DFT results

Formula & Case & Theory & Remark & (-1/-2) charge transition level above the a-InGaZnO4 VBM [eV] & E_CBM(a-InGaZnO4) − ε(-1/-2) [eV] & (-1/-2) charge transition level above the a-SiO2 VBM [eV] & E_CBM(a-SiO2) − ε(-1/-2) [eV] \\
\hline
Zn replacing Si near the amorphous SiO2/amorphous InGaZnO4 interface (structural model 2) & 0.9 Å into the amorphous SiO2 from interface 2, at a site bonded to 4 O & HSE06 & one site in one model; includes a wider rearrangement of the stack; not converged with the cell's size; this method missed its lab check & 1.13 & 1.50 & 1.91 & 5.56 \\